Calculated properties

According to r2SCAN meta-GGA, a (021) slab of monoclinic NaAg2Mg2Ga3S8 (P2) has an E_surf of 0.54 J/m2. According to r2SCAN+rVV10, a (210) slab of cubic Sc5Se6S2 (P4_332) has an E_surf of 0.65 J/m2. According to r2SCAN meta-GGA, a (211) slab of cubic BAs (F-43m) (remark: may be polar) has an E_surf of 1.91 J/m2. At the r2SCAN meta-GGA level, the (100) surface of GdMgAlSiN4 (I-4) shows an E_surf of 2.56 J/m2. At the r2SCAN meta-GGA level, the (100) surface of Ti3NbN4 (Pm-3m) shows an E_surf of 1.49 J/m2. According to r2SCAN meta-GGA, a (100) slab of orthorhombic Ba2Sb2O7 (Imma) has an E_surf of 1.55 J/m2. According to r2SCAN meta-GGA, a (201) slab of monoclinic SrCa2N2 (C2/m) (remark: may be polar) has an E_surf of 0.78 J/m2. According to r2SCAN meta-GGA, a (012) slab of triclinic LaY3Hf2Ta2N10 (P1) (remark: may be polar) has an E_surf of 1.78 J/m2. At the r2SCAN+rVV10 level, the (100) surface of Hg2CdTe2S (Cmc21) shows an E_surf of 0.23 J/m2. According to r2SCAN meta-GGA, a (100) slab of cubic SrZrO3 has an E_surf of 1.18 J/m2. At the r2SCAN+U+rVV10 level, a (210) slab of orthorhombic TiO(NO3)2 (Cmc2_1) shows an E_surf of 0.17 J/m2. According to r2SCAN meta-GGA, a (21-1) slab of monoclinic CaYNiGa3 (Cm) (no spin) has an E_surf of 1.03 J/m2. According to r2SCAN meta-GGA, the (100) surface of Hf3TaOs2N (Fd-3m) has an E_surf of 2.90 J/m2. At the r2SCAN meta-GGA level, a (102) slab of tetragonal CuHg2GaS4 (I-42m) shows an E_surf of 0.37 J/m2. According to r2SCAN meta-GGA, the (11-22) surface of C14 ZrAl2 (P63/mmc) has an E_surf of 1.80 J/m2. At the r2SCAN meta-GGA level, a (001) slab of orthorhombic KCuHfSe3 (Cmcm) shows an E_surf of 0.41 J/m2. According to r2SCAN meta-GGA, a (30-4) slab of monoclinic Zn2Be3Te5 (P2_1) has an E_surf of 0.33 J/m2. At the r2SCAN meta-GGA level, a (210) slab of orthorhombic MnNiSi shows an E_surf of 1.81 J/m2. According to r2SCAN+rVV10, the (100) surface of BaInGeF (P4/nmm) has an E_surf of 0.75 J/m2. According to r2SCAN meta-GGA, the (101) surface of CaGd2Al4SiO12 (I41/acd) has an E_surf of 1.82 J/m2. According to r2SCAN meta-GGA, a (111) slab of monoclinic K2TiO2(O2) (C2/c) has an E_surf of 0.49 J/m2. At the r2SCAN meta-GGA level, a (112) slab of tetragonal Ru4ZnSi3 (P4/mmm) shows an E_surf of 1.97 J/m2. According to r2SCAN+rVV10, the (011) surface of Lu3Pd (Pnma) has an E_surf of 1.41 J/m2. At the r2SCAN meta-GGA level, the (2-11) surface of LiScHf5Zr14O39 (P1) (remark: may be polar) shows an E_surf of 1.50 J/m2. According to r2SCAN meta-GGA, a (01-13) slab of trigonal Li4Ca4Si2S5 (P-3m1) has an E_surf of 0.58 J/m2. According to r2SCAN meta-GGA, a (001) slab of tetragonal KTa8C8 (I4/mmm) has an E_surf of 0.59 J/m2. According to r2SCAN meta-GGA, a (130) slab of tetragonal ordered Sn0.025Ge0.625Si0.35 (P-4) (remark: may be polar) has an E_surf of 1.34 J/m2. According to r2SCAN meta-GGA, a (210) slab of tetragonal K2Na13 (P4_2/mnm) has an E_surf of 0.21 J/m2. According to r2SCAN meta-GGA, a (041) slab of orthorhombic Sc2NiGe6 (Cmmm) (no spin) has an E_surf of 1.06 J/m2. According to r2SCAN meta-GGA, a (331) slab of half-Heusler ZrPtSn (remark: may be polar) has an E_surf of 1.94 J/m2. At the r2SCAN meta-GGA level, the (011) surface of BaLaMgWO5N (P1) shows an E_surf of 1.23 J/m2. At the r2SCAN meta-GGA level, a (311) slab of cubic ZrZn5 (F-43m) shows an E_surf of 0.82 J/m2.